Calculated properties

At the r2SCAN level, BiZnF5 in P21/c shows a Bi 6s PDOS per atom integrated over occupied states of 1.8, a mean energy of the filled bismuth 6s states measured from the valence band edge of -7.13 eV, a Bi 6p PDOS per atom integrated over occupied states of 1.0, a mean energy of the filled bismuth 6p states measured from the valence band edge of -3.63 eV, a Zn 3d PDOS per atom integrated over occupied states of 10 and a mean energy of the filled zinc 3d states measured from the valence band edge of -3.00 eV.
According to r2SCAN, Al2CuO14P4 in P21/c, #14 has a nearest-neighbour bond length d(P–O) of 1.48 angstrom, a nearest-neighbour bond length d(Al–O) of 1.83 angstrom and a nearest-neighbour bond length d(Cu–O) of 1.92 angstrom.
At the r2SCAN level, LaPPd in P63/mmc, #194 shows a P 3p PDOS per atom integrated over occupied states of 3.8 and a centre of gravity of the occupied P 3p states with respect to the Fermi energy of -3.42 eV.
According to r2SCAN, BBi6Ti10 in P-31m, #162 has a net μ_spin (SOC) of 2.23 μB per formula unit.
According to r²SCAN+U, Bi2MoO8Sb in Cmmm, #65 has a slope of Eg versus pressure of -17.0 meV/GPa, a theoretical hydrostatic deformation potential of the gap (dE_g/dlnV) of 2.61 eV, a theoretical volume deformation potential of the minimum direct band gap of 3.15 eV, a logarithmic derivative of the magnetic moment with respect to volume of 0.42 and a bulk modulus of 154 GPa.
At the r2SCAN level, Sc2NbCo9 in R-3m shows a logarithmic derivative of the magnetic moment with respect to volume of 1.20 and a bulk modulus of 165 GPa.
At the r²SCAN+rVV10 level, C2H6ClCuSe in P21/c, #14 shows a theoretical band gap of 2.86 eV.
At the r2SCAN level, FeGa6La in P4/mmm, #123 shows a bulk resistivity times mean free path along the axis where the product is largest of 25.6 ×10⁻¹⁶ Ω m².